* p(2×2)-O/Ir(111) (0.25 ML, fcc hollow), surface O atom (bonded to Ir, and to Si of the adsorbate; 0.8 Å above the adsorbate-free surface's top heavy atom) beside intact adsorbed SiF2, coverage = 0.98/nm2: r2SCAN+rVV10 (remark: a bond of the surface opens) bond length d(O-Ir) 2.01 Å, r(O_surf–Si_ads) 1.63 Å